DFT results

At the HSE level, the (110) surface of ZrNb2Mo [P4/mmm] (6.8 Å film) shows an electronic DOS in a window of about ±0.2 eV centered on the Fermi energy of 0.903 states/eV per atom.

According to HSE, Hf5ZrC3N3 [Amm2] has an electronic DOS in a window of about ±0.4 eV centered on the Fermi energy of 0.181 states/eV per atom.

According to r2SCAN+SOC, the (0001) face of Au8AgZn6 [R-3] (10.6 Å film) has an E_vac − EF of 4.7 eV.

At the r²SCAN level, a neutral Co antisite on the Hf site in HfCo2Ga [Fm-3m] (32-atom cell, from the pure elements) shows a ΔEf of 1.6 eV.

According to GGA-PBEsol, the (10-10) face of Mg2RhAl3 [P6_3/mmc] (13.6 Å film) has a surface energy σ of 1.0 J/m^2.

At the PET-OMat-S+D3(BJ) (machine-learned potential) level, HgZnCd3STe4 [P1] shows an energy of mixing ΔE_mix (reference states: HgZn4STe4 and HgCd4STe4, both in space group I-4) of 0.518 meV per atom.

At the GGA-PBEsol level, the (10-10) face of Y2CuAl3 [P6_3/mmc] (14.3 Å film) shows an E_vac − EF of 3.3 eV.

According to HSE, the (001) face of ZrTa5Mo6 [Immm] (13.6 Å film) has an electronic DOS in a window of about ±0.2 eV centered on the Fermi energy of 0.700 states/eV per atom.

At the r2SCAN-L level, V4GaSiN2 [P-6m2] shows an electronic DOS in a window of about ±0.4 eV centered on the Fermi energy of 0.777 states/eV per atom.

According to MACE-MPA-0 (machine-learned potential), ZrTi3MoC4 [Cm] has a compression modulus of 222 GPa.

According to r²SCAN, the (010) face of Cd4ZnS4Se [Imm2] (8.1 Å film) has a CBM depth below vacuum of 4.1 eV.

According to GGA-PBEsol, a neutral N interstitial in ZrTiN [C2/m] (36-atom cell, from the pure elements) has a ΔEf of -4.0 eV.

At the DFT-LDA level, Ti4Al7Ge [C2] (far pair) (remark: doubtful: it includes the strain energy of another functional's geometry) shows an E(pair) − E(isolated defects) of 0.103 eV.

According to r²SCAN, Ge substituting for Sb in Ca2Sb2O7 [Fd-3m] (1 in 8) (remark: doubtful) has a total spin moment per cell of 1 μ_B.

According to GGA-PBEsol, Sc2Nb2BiAs [Cmcm] has an electronic DOS in a window of about ±0.4 eV centered on the Fermi energy of 0.701 states/eV per atom and an energy of mixing ΔE_mix (reference states: ScNbBi and ScNbAs, both in space group I4/mmm) of 54.54 meV per atom.

At the HSE level, a (0001) film of MnIr2Al4 (about 13 Å thick (on the ordered crystal's own axes)) shows a magnetization M of 0.5 μ_B/atom.